First-principles data

| crystal | system | method | remark | energy barrier of the reverse surface reaction, from adsorbed products [eV] |
|---|---|---|---|---|
| otherwise H-covered Si(001)-2×1 with rebonded SB steps | reaction SiH2CH3* + H* → SiH2* + CH4(g) (elimination from an adsorbed fragment; the group's CH3 leaves with the other site's H) at two neighbouring rebonded atoms at a step's foot (Si-SiH2CH3 and Si-H), 4.73 nm² cell | RPBE//r²SCAN+rVV10 | not checked against measurements; other bonds change too; the path's product lies well above the lowest | 1.63 |